DFT results

formula  symmetry  system  functional  remark  activation energy of diffusion at a fixed vacancy concentration [eV]
zirconium diboride (ZrB2)  P6/mmm  rhodium diffusion via vacancies, substitutional on the Zr site, paired with V_Zr  DFT-r2SCAN  this method missed its lab check; may not be converged with the cell's size  4.20